1. formation of 2 NH<sub>2</sub>* from N<sub>2</sub>H<sub>4</sub>* on Mo(321) at a precoverage of 3.6 N(CH<sub>3</sub>)<sub>2</sub> nm⁻², periodic surface cell of 1.11 square nanometres: harmonic transition-state theory on optB88-vdW//rev-vdW-DF2 (remark: the same calculation in rev-vdW-DF2 missed its lab check on clean surfaces' barriers) log10(k<sub>f</sub>/s⁻¹) at 200 °C 10.4, log10(k<sub>f</sub>/s⁻¹) at 300 °C 11.0, log10(k<sub>f</sub>/s⁻¹) at 400 °C 11.4, log10 of the backward rate constant in site⁻¹ s⁻¹ at 300 °C and unit coverages -17.1